1. TiWGe2Si2 (F222): PBE density of states within about 0.2 eV of the Fermi level 0.391 states/eV per atom
2. TiW2 (Fmmm): PBE density of states within about 0.2 eV of the Fermi level 1.006 states/eV per atom, mean Fermi velocity 4.438 10⁵ m/s
3. ThSbTe (P4/nmm), (100) surface, 4.4 Å film: r²SCAN (remark: doubtful) density of states within about 0.2 eV of the Fermi level 0.642 states/eV per atom
4. Sc2BC2 (I4/mmm): LDA density of states within about 0.2 eV of the Fermi level 0.385 states/eV per atom